Q: What does DFT-r2SCAN give for Zr on Al's site in alpha-Al2O3 [R-3c] (neutral, 1 unpaired electron)?
A: The distance from Zr to O (the 4th nearest O) is 2.18 Å, the stretching force constant between Zr and O (the 4th nearest O) is 7.4 eV/Å², the distance from Zr to O (the 5th nearest O) is 2.19 Å, the stretching force constant between Zr and O (the 5th nearest O) is 4.4 eV/Å², the distance from Zr to O (the 6th nearest O) is 2.20 Å and the stretching force constant between Zr and O (the 6th nearest O) is 6.2 eV/Å².

Task: estimate the r2SCAN+rVV10 result for a short-circuited ZrB2(0001)/ZrO2(001)/ZrB2(0001) capacitor with a polar Pca2_1 film and Zr-terminated electrodes (8 cation planes thick, AlB2-type ZrB2 strained to fit the film, abrupt single-domain model, polarization counted from cubic fluorite, at the interface that the polarization points away from) (remark: not checked against measurements; the film became distorted at an interface).
Answer: areal density of contacts from the film's O to the electrode's Zr 22.5 per nm², shortest length of contacts from the film's O to the electrode's Zr 2.20 Å, mean length of contacts from the film's O to the electrode's Zr 2.29 Å, areal density of contacts from the film's Zr to the electrode's Zr 27.5 per nm², shortest length of contacts from the film's Zr to the electrode's Zr 3.14 Å and mean length of contacts from the film's Zr to the electrode's Zr 3.63 Å

Q: What does r2SCAN-D4//ωB97X-D3(BJ) give for the gas-phase dissociative ionization e⁻ + In(OH)(Me-amd)2 → In(Me-amd)2 + OH⁺ + 2 e⁻ (Me-amd: N,N'-dimethylacetamidinato) (remark: not checked against measurements)?
A: The thermochemical threshold energy at 0 K is 16.76 eV.

Q: What does r2SCAN+rVV10 give for the reaction Si-N + HBr → Si-Br + H-N of one molecule with one Si-N bond in silicon-rich hydrogenated amorphous silicon nitride (SiN:H) with 13% H (modelled as Si52N56H16) (at one 1.73 Å bond picked as typical, with the attacked Si bonded to 1 H and 3 N, and the leaving N to 1 H and 2 Si at angles of 107° and 149° to the bond) (remark: the glass is a bond-switching model; the molecule falls apart with no barrier; the attacked bond doesn't fully break)?
A: The zero-point correction to the reaction energy (from the free gas and the empty glass) is 0.19 eV.

Q: What does r2SCAN on HSE06 geometries give for a substitutional Sc impurity at the Zr site paired with a substitutional Ta impurity at the Zr site in monoclinic ZrO2 (charge +1, spin 1/2, about C1 symmetry, nucleus: O with 1 Sc at 2.14 Å and 2 Zr at 2.20 to 2.26 Å, with the most spin)?
A: The quadrupole coupling eQVzz/h of ¹⁷O is -12.5 MHz and the net spin on the atom (in its Voronoi cell) is 0.719 electrons.

Task: estimate the r2SCAN+rVV10 result for a 4-atom Mn cluster on Rh(111) (lowest form found, unreacted with the surface) (remark: this method missed its lab check; the slab's magnetism may be an artefact).
Answer: binding energy per atom against isolated adatoms (positive if bound) 0.10 eV, energy to detach one atom as an isolated adatom 0.09 eV, binding energy per atom against free atoms (positive if bound) 3.82 eV and energy to split into adsorbed clusters of 2 and 2 atoms 0.38 eV

Q: What does TASK give for Si on Ga's site near the interface of amorphous Al2O3 on amorphous InGaZnO4 (0.3 Å into the amorphous InGaZnO4 from interface 2, at a site bonded to 5 O) (remark: one site in one model; the glass itself may hold the carrier; involves a charge at which the stack's own anions bond to each other; not converged with the cell's size; an unsure charge correction; the same calculation in HSE06 missed its lab check)?
A: The transition level above valence band of amorphous InGaZnO4 (+3/+1) is 0.02 eV.

Task: estimate the r2SCAN+rVV10 result for a Pca2_1 Hf0.5Zr0.5O2 (101) slab in vacuum (8 cation layers) (polar axis c, Hf and Zr in alternate planes, with 3 NH3 taken up on each face per 37 Å² cell) (remark: not checked against measurements; it may have no barrier to the lower form; only metastable).
Answer: polar displacement in the film's middle as a share of the bulk's (along the bulk's direction) 59 %, polar displacement of the cations relative to the anions in the film's middle (in-plane magnitude) 0.178 Å and polar displacement of the cations relative to the anions in the film's middle (toward the positive face) 0.060 Å

Task: estimate the r2SCAN+rVV10 result for monoclinic (P21/c) ZrO2 with Ca on 6.25% of the cation sites and Nb on 12.5% of the cation sites (stress-free, one quasi-random Zr26Nb4Ca2O64 cell) (remark: not checked against measurements).
Answer: shortest edge of the pseudocubic cell 5.122 Å, middle edge of the pseudocubic cell 5.227 Å and longest edge of the pseudocubic cell 5.275 Å

Q: What does PBEsol on r2SCAN+rVV10 geometries give for Ruddlesden-Popper Ca4Hf3O10 ((001) film at +2% biaxial strain, space group P21/c, the ideal Ruddlesden-Popper cell's axes a ≤ b) (remark: not checked against measurements; the Ruddlesden-Popper cell can't hold tilts that may lower it)?
A: The mean Born effective charge of O along a is -2.61 e, the mean Born effective charge of O along b is -2.61 e and the mean Born effective charge of O along c is -2.56 e.

Task: estimate the rev-vdW-DF2 result for the reaction Ru(C2H5)Cp(CO)2* → Ru(C2H5)Cp(CO)* + CO* on Ru(0001) precovered with 5.0 C2H5 per nm² (1.59 nm² cell) (remark: this method missed its lab check on clean surfaces' barriers; the layer rearranges into a higher form than its reference, and a lower one may exist; the search may have missed a lower arrangement of the layer; any barrier to entering the layer is left out).
Answer: energy of the transition state relative to the gas-phase reactant -0.49 eV

Q: What does rev-vdW-DF2//r2SCAN+rVV10 give for the etch step (*C)3CH + F(g) → (*C)3C• + HF(g) (F• taking H) on diamond(111) with every top-layer C capped by a single H (0.88 nm² cell) (remark: not checked against measurements)?
A: The reaction energy (from the separated reactants to the separated products) is -1.77 eV, the reaction energy (from the separated reactants to the adsorbed products, before desorption) is -2.25 eV and the desorption energy of the gaseous product is 0.48 eV.

Task: estimate the HSE06 (relaxed in HSE06) + transition-state theory with r2SCAN prefactors result for F_i in a-In-Ga-O (In:Ga = 1:5) (mean over sites) (remark: a learned potential made the glass; not checked against measurements; a lower hop is often missed; one hop doesn't show how mobile it is).
Answer: log10 of the lowest-barrier hop's rate per second (charge -1, F moves to another place, at 100 °C) 0.6, log10 of the lowest-barrier hop's rate per second (charge -1, F moves to another place, at 250 °C) 4.1 and log10 of the lowest-barrier hop's rate per second (charge -1, F moves to another place, at 400 °C) 6.1

Q: What does DFT-HSE06 give for N on O's site next to Sn on Hf's site in monoclinic HfO2 [P21/c] (charge +2, spin 1/2, on the O site with 3 Hf at a mean 2.08 Å, about C1 symmetry, nucleus: O with 3 Hf at 2.05 to 2.11 Å, 2.71 Å from the atom with the most spin)?
A: The isotropic ¹⁷O hyperfine coupling a is -8.70 MHz, the axial ¹⁷O hyperfine coupling b (A∥ = a + 2b) is -4.74 MHz, the quadrupole coupling eQVzz/h of ¹⁷O is -0.91 MHz, the field-gradient asymmetry η is 0.50, the net spin on the atom (in its Voronoi cell) is 0.026 electrons and the net s spin on the atom (in its PAW sphere) is 0.001 electrons.

Task: estimate the r2SCAN on HSE06 geometries result for a substitutional As impurity at the Si site paired with a substitutional Zr impurity at the Si site in alpha-quartz SiO2 [P3_221, no. 154] (charge 0, spin 1/2, about C1 symmetry, nucleus: As with 4 O at 1.72 to 1.86 Å, part of the defect and with the most spin) (remark: this charge is never the stable one).
Answer: quadrupole coupling eQVzz/h of ⁷⁵As -106 MHz and net spin on the atom (in its Voronoi cell) 0.425 electrons

Task: estimate the DFT-r2SCAN result for an In atom (bonded to 6 O; 3.67 Å from the defect) at interstitial H (charge -1; as H on metal; nearest metals Ga at 1.5 Å, In at 2.5 Å, Ga at 2.6 Å, Ga at 3.1 Å and In at 3.4 Å) in a-InGaO (In:Ga = 2:1) (remark: such values missed their lab check, which had only other elements; a learned potential made the glass; usually not the lowest form at this charge; includes a lasting rearrangement of the glass).
Answer: quadrupole coupling C_Q of ¹¹⁵In 128 MHz and field-gradient asymmetry η 0.29

Q: What does DFT-PBEsol give for the band of the antisymmetric Mo-N stretch of NH2 bonded to two Mo (one mode per cell) at the reacting site before the step NH2* → NH* + H* (earlier: NH2 is adsorbed alone) on pristine Mo(110) (1.1 nm² cell)?
A: The mean length of the stretching bonds is 2.156 Å.

Task: estimate the DFT-r2SCAN result for an additional He atom in a-MoN (in one cell, at the highest saddle of the easiest endless path, with nearby atoms Mo 1.89, N 1.92, N 2.14, N 2.16, Mo 2.19, Mo 2.30, Mo 2.32 Å away) (remark: a learned potential made the glass).
Answer: Bader charge of He -0.10 e, rough partial volume of He 4.5 Å³ and largest displacement of a host atom (one of N) 0.34 Å

Task: estimate the r2SCAN+rVV10 result for the reaction Si2Cl6 → SiCl3* + SiCl3* (dissociative adsorption; SiCl3 = trichlorosilyl) on GaAs(110) clean surface (1.35 nm² cell).
Answer: zero-point correction to the reaction energy (from the separated reactants to the product) 0.01 eV

Q: What does DD-r2SCAN + one-dimensional multiphonon theory with HSE06 coupling give for an Al substitutional paired with an In substitutional in Ge (net spin 0 μB at charge 0 and 1 μB at charge -1) (remark: the pair isn't bound at some charges; from an extrapolated curve; other routes probably dominate; such values missed their lab check badly, and real capture can be far faster)?
A: The direct multiphonon capture cross-section at 300 K (electron capture at charge 0) is 4.7e-21 cm².

Q: What does HISS give for the F_O defect in a-In-Ga-Zn-O with a cation ratio of In:Ga:Zn = 5:1:3 (at an O site originally bonded to Zn at 1.99 Å, In at 2.08 Å, Zn at 2.12 Å, In at 2.19 Å) (remark: a learned potential made the glass; not checked against measurements; one site in one model; one of its charges may have a lower form; may include the glass's own relaxation)?
A: The transition level below conduction band (+1/-1) is -0.72 eV.

Q: What does DFT-r2SCAN give for an O atom (bonded to 4 Zn; 2.71 Å from the defect) at an O vacancy with one H 2.1 Å away (charge -1; as H on metal; the missing O was bonded to 1 Ga and 2 Zn; the metals nearest to the vacant site are Ga at 1.4 Å, Zn at 1.7 Å, Zn at 1.7 Å, Zn at 2.9 Å and Ga at 3.2 Å) in a-GaZnO (Ga:Zn = 1:5) (remark: not checked against measurements; a learned potential made the glass; metals trap two of the electrons, and in HSE06 such forms are almost never as stable as charge +1; without the cell's charged background, about 0.2 eV higher per unit of positive charge; with the core hole its sign may differ)?
A: The initial-state O 1s binding-energy shift (relative to its element's mean in the defect-free film) is 0.40 eV and the initial-state O 1s binding-energy shift (relative to the same atom without the defect) is -0.28 eV.

Q: What does ωB97X-D3(BJ) give for the homogeneous gas-phase protolytic reaction between BBr3 and CH3CH(CH3)OH producing BBr2OCH(CH3)2 and HBr?
A: The reaction entropy at 298 K and 1 bar is -20.3 J/(mol K) and the zero-point contribution to the reaction enthalpy is -7.8 kJ/mol.

Q: What does PBEsol ΔSCF on r2SCAN+rVV10 geometries give for an I atom (in I3Sn; bonded to Sn) of the adsorbed product of the step O-H* + SnI4 → O-SnI3* + HI on hydroxyl-terminated wurtzite ZnO(0001) with bridging OH at a surface density of 5.6 nm⁻² (coverage 0.92 per nm²) (remark: its lab check passed, but had no case like this; the slab has an unscreened polarization field; the slab's own field lowers the top's lines by roughly 0.2 eV against the substrate's; the product may have lower forms; less sure, as electrons probably drifted into a level that the hole pulls down)?
A: The core-level I 3d5/2 binding energy (from the vacuum level of the adsorbate-free surface, calibrated to one measured line) is 623.34 eV.